First-principles data

At the DFT (PBE) level, cubic HfPbO3 (space group No. 221) shows a formation energy of -2.65 eV per atom.
At the r2SCAN+D3(BJ) level, rhombohedral ordered Cs0.5Rb0.5H (space group No. 166) shows a formation energy of -0.29 eV per atom.
According to PET-OMAD-S (machine-learned potential), trigonal ordered W0.5Mo0.5N (space group No. 164) (under uniaxial strain of +1.5% in the [1-100] direction) has an energy relative to the unstrained cell of 2.542 meV/atom and a uniaxial stress, positive in tension of 5.556 GPa.
According to r2SCAN meta-GGA, SrGaAl2As (space group P3m1) has a formation energy of -0.51 eV per atom.
At the DFT (PBE) level, tetragonal ordered Hf0.5Zr0.5N (space group No. 129) (biaxially strained by -2% in the (001) plane) shows a lattice constant a of 3.162 Å, a lattice constant c of 9.216 Å, a density of 10.73 g/cm³, a mean distance to the nearest neighbour of 2.237 Å, a shortest distance from Hf to its first shell of neighbours of 2.236 Å and a longest distance from Hf to its first shell of neighbours of 2.286 Å.
According to HSE06@PBE, thenardite (Na2SO4) (under uniaxial strain of +3% in the [100] direction) has a calculated smallest direct gap of 7.262 eV.
According to DFT (PBE), trigonal ordered Cd0.5Zn0.5Te (space group No. 156) (uniaxially strained by -3% along [11-20], zero transverse strain) has a mean distance to the nearest neighbour of 2.704 Å, a shortest distance from Te to its first shell of neighbours of 2.662 Å and a longest distance from Te to its first shell of neighbours of 2.833 Å.
Experiment gives YAlO3 (perovskite, Pnma) a formation enthalpy of -1813.4 kJ/mol (298 K). According to DFT (PBEsol), YAlO3 (space group R-3c) has a formation energy of -3.41 eV per atom.
According to DFT (PBEsol), Cu4GaAsO8 (space group I-4m2) has a net magnetic moment of 0.25 μB per atom.
According to PBE+D3(BJ), trigonal PtZrS2Se2 (space group No. 164) has a volume of 20.6 Å³ per atom.
At the WC level, rhombohedral Zr2Hf2C3N (space group No. 166) shows a density of states within about 0.2 eV of the Fermi level of 0.170 states/eV per atom.
According to DFT (PBE), WMo (space group Ama2) (-1.2% uniaxial strain along [010]) has a volume of 16.2 Å³ per atom.